Ag2AuIn (space group R3m), cell parameters taken from Ag2ZnIn by HSEsol (remark: doubtful) -> average vF 12.36 10⁵ m/s
ordered ScTe0.5S0.5 (space group R3m), biaxial ε∥ = -2%, (11-20) plane by BEEF-vdW -> average vF 2.579 10⁵ m/s, energy difference ΔE with respect to the unstrained lattice 9.045 meV/atom, average in-plane stress (σxx + σyy)/2 (tensile > 0) -3.371 GPa
Au2AgZn (space group P4/mmm) by PBEsol+SOC (remark: doubtful) -> average vF 10.39 10⁵ m/s
CeAu2Al (space group Fm-3m) by LDA (remark: doubtful) -> average vF 2.468 10⁵ m/s
BaCu (space group R-3m) by HSE06 (remark: doubtful) -> average vF 3.887 10⁵ m/s
Sc2NiPd (space group P4/mmm) by rMS-RPBEl -> average vF 6.018 10⁵ m/s
CdSn (space group Pm-3m) by r2SCAN (remark: doubtful) -> average vF 12.86 10⁵ m/s
BaSrPt (space group I4mm), cell parameters taken from BaSrCu by r2SCAN (remark: doubtful) -> average vF 2.942 10⁵ m/s
MgP (space group P-6m2) by r2SCAN (remark: doubtful) -> average vF 5.997 10⁵ m/s
BaIr (space group R-3m), at 6 GPa by r2SCAN -> average vF 2.776 10⁵ m/s, largest on-site spin moment 0.000 μ_B
LiCu3 (space group Pm-3m), +2.4% [110]/[001] shear strain by HSE06 (remark: doubtful) -> average vF 9.312 10⁵ m/s
Zn2PtAg (space group P4/mmm) by HSE06 (remark: doubtful) -> average vF 12.98 10⁵ m/s
In (space group Cmcm) by LDA (remark: doubtful) -> average vF 13.95 10⁵ m/s
YZrLi2 (space group Fm-3m), on the lattice of YZrZn2 by HSE06 (remark: doubtful) -> average vF 3.100 10⁵ m/s
PtGe (space group P4/nmm) by r2SCAN (remark: doubtful) -> average vF 8.446 10⁵ m/s
TaZnSi2 (space group P4/mmm) by MS1 (remark: doubtful) -> average vF 5.541 10⁵ m/s
TaPd2 (space group Immm), biaxial ε∥ = +3.6%, (001) plane by r2SCAN -> average vF 4.985 10⁵ m/s, energy difference ΔE with respect to the unstrained lattice 43.88 meV/atom, average in-plane stress (σxx + σyy)/2 (tensile > 0) 12.04 GPa
Hg3Cu (space group I4/mmm) by r2SCAN+SOC (remark: doubtful) -> average vF 10.17 10⁵ m/s
ScNb2Si (space group P4/mmm), cell parameters taken from ScNb2Al by optB86b-vdW (remark: doubtful) -> average vF 2.861 10⁵ m/s
AuCu2Sn (space group I-4m2) by HISS+SOC (remark: doubtful) -> average vF 11.19 10⁵ m/s
CaYAgZn (space group F-43m) by HSE06 (remark: doubtful) -> average vF 5.866 10⁵ m/s
L12 Pt3Ag (space group Pm-3m), +0.8% uniaxial strain along [001] by v2-sregTM -> average vF 4.257 10⁵ m/s
Nb2CrRu (space group Fm-3m) by LDA (remark: doubtful) -> average vF 3.464 10⁵ m/s
AuAgAl2 (space group P4/mmm) by HSE06 (remark: doubtful) -> average vF 10.95 10⁵ m/s